With HSE06-D3(BJ)//r²SCAN+rVV10, we obtain for the reaction Hf(acnac)2* + 2 F* → Hf vacancy + HfF2(acnac)2(g) (acnac = 4-iminopent-2-en-2-olate) at a top Hf atom (originally bonded to 6 F; already out on the surface, 6.3 Å from its lattice site) on fluorinated m-HfO₂(-111) with 18.3 F/nm² (in a rebuilt form of the surface, 1.31 nm² cell) (remark: not checked against measurements; the surface has many rebuilt forms, and lower ones may exist; the surface is metastable, as it has a lower form) an energy required for desorption of the etch product of 3.97 eV.